Calculated properties

We ran r²SCAN on NbSi₆V₂ (space group #21) and found that its ε_2 at 3 eV excluding the intraband (Drude) term is 18 and its ε_2 at 5 eV excluding the intraband (Drude) term is 24. When Sc4Co3In (space group P4/mmm) is calculated with r²SCAN, the real relative permittivity (n² − k²) at 633 nm is 6.7 and the optical dielectric constant (imaginary part, 633 nm) is 15. When Ga₃Mg₄Ni₂ (space group #12) is calculated with r²SCAN, the partial DOS of Ni 3d states at E_F per eV and Ni atom is 0.36, the partial DOS of Ga 4s states at E_F per eV and Ga atom is 0.041 and the partial DOS of Ga 4p states at E_F per eV and Ga atom is 0.39. When CoRuSb₄ (space group #10) is calculated with r²SCAN, the E_form is -0.17 eV atom⁻¹. When Cd2ZnSe3 (space group Imm2) is calculated with r²SCAN+rVV10 shifted to the HSE06 gap, the refractive index n_a at 589 nm is 2.71, the index of refraction for b-polarized light (589 nm) is 2.74 and the refractive index at 589 nm for light polarized along c is 2.75. When Cl₂F₈Sr (space group #97) is calculated with r²SCAN with spin–orbit coupling, the spin splitting of the valence band is 3 meV and the spin-orbit-induced spin splitting in the conduction band is 0.00 meV. When NaSbSn₃Te₅ (space group #160) is calculated with r²SCAN+rVV10, the electron occupation of the 5s subshell per tin atom is 1.9, the occupied Sn 5s band centre relative to the VBM is -6.37 eV, the electron occupation of the 5p subshell per tin atom is 2.0, the electron occupation of the 5s subshell per antimony atom is 1.9, the occupied Sb 5s band centre relative to the VBM is -9.21 eV and the electron occupation of the 5p subshell per antimony atom is 2.7. We ran r²SCAN on PtSb₂Ti₅ (space group #140) and found that its DOS at the Fermi level is 0.77 per eV per atom. We ran r²SCAN on AuCa₂Mg (space group #123) and found that its V/N is 27.2 Å³ per atom. We ran r²SCAN on GaLa₆Zn₂ (space group #69) and found that its d_NN(La–Zn) is 3.22 Å and its d_NN(La–Ga) is 3.24 Å. We ran r²SCAN+rVV10 on Ca₄Se₅Sn (space group #12) and found that its electron effective mass along the b axis is 0.35 m0, its electron effective mass m_e* at 20° from a is 0.44 m0 and its m_e* at 20° from the ab-plane normal is 0.64 m0. When ordered Rb₀.₅Na₀.₅OsO₄ (space group #12) is calculated with HSE, the max. abs. magnetic moment per Os atom (within atomic spheres) is 0.33 Bohr magnetons and the max. abs. magnetic moment per O atom (within atomic spheres) is 0.11 Bohr magnetons. When AgHf₄Zn (space group #123) is calculated with r²SCAN, the λ at the reflectance dip is 510 nm and the reflectivity at the dip wavelength is 49 %. When TiWN2 (space group P4/mmm) is calculated with r²SCAN, the ε_2 at 0.5 eV excluding the intraband (Drude) term is 98, the ε_2 at 0.75 eV excluding the intraband (Drude) term is 52, the ε_2 at 1 eV excluding the intraband (Drude) term is 28, the ε_2 at 1.25 eV excluding the intraband (Drude) term is 17, the ε_2 at 1.5 eV excluding the intraband (Drude) term is 13 and the ε_2 at 2 eV excluding the intraband (Drude) term is 5.8. We ran r²SCAN on AlPSeS3 (space group P1) and found that its C44 is 27.6 GPa, its C55 is 29.2 GPa, its C66 is 15.1 GPa, its C14 is 0.7 GPa, its C15 is -0.9 GPa and its C16 is 1.2 GPa. When BaCa₈Sr₃ (space group #8) is calculated with r²SCAN, the electron occupation of the 5p subshell per barium atom is 6.0 and the E_F-referenced center of mass of the occupied Ba 5p partial DOS is -14.46 eV. When Ga₄Ir₂Mn (space group #166) is calculated with r²SCAN, the d_NN(Ir–Ga) is 2.49 Å and the d_NN(Mn–Ga) is 2.69 Å. When Cl₆KRb₂Tl (space group #14) is calculated with r²SCAN+rVV10, the mean net atomic charge of Rb from Bader analysis is 0.88 e, the mean net atomic charge of K from Bader analysis is 0.85 e, the mean net atomic charge of Tl from Bader analysis is 1.42 e and the mean net atomic charge of Cl from Bader analysis is -0.67 e. We ran r²SCAN shifted to the HSE06 gap on Al₂Na₃ScSe₆ (space group #12) and found that its theoretical onset energy in excess of the band gap E_g is 0.27 eV, its direct optical absorption onset E_onset at 10 μm⁻¹ is 3.20 eV, its direct absorption coefficient at 589 nm is 0.00 per μm and its ideal solar cell efficiency for a 0.5 μm thick absorber with direct absorption only is 7.0 %. We ran r²SCAN on LaPt4In (space group Cmmm) and found that its intensity reflection coefficient at 450 nm is 54 %, its intensity reflection coefficient at 550 nm is 61 %, its intensity reflection coefficient at 633 nm is 61 % and its intensity reflection coefficient at 650 nm is 60 %. When Cl₂Eu₂O₇Ta₂ (space group #12) is calculated with r²SCAN, the absolute local spin moment on Eu including SOC is 5.97 Bohr magnetons and the total spin moment (SOC included) is 11.95 μB per formula unit. We ran r²SCAN+rVV10 on Ca₂GeNi (space group #160) and found that its C11 is 85.0 GPa, its C12 is 30.4 GPa, its C13 is 13.0 GPa, its C33 is 38.7 GPa, its C44 is 6.3 GPa and its C14 is 2.8 GPa. When MgPt₄Sc₂Y (space group #166) is calculated with r²SCAN, the ε_2 at 3 eV excluding the intraband (Drude) term is 6.7 and the ε_2 at 5 eV excluding the intraband (Drude) term is 11. We ran HSE on Cl₁₂Mg₅Mn (space group #12) and found that its max. abs. magnetic moment per Mn atom (within atomic spheres) is 4.50 Bohr magnetons.